First-principles data

## Hf2TaIr5 (Pbam)
r2SCAN results
mean Ta–neighbor distance (12 nearest neighbors): 2.854 angstrom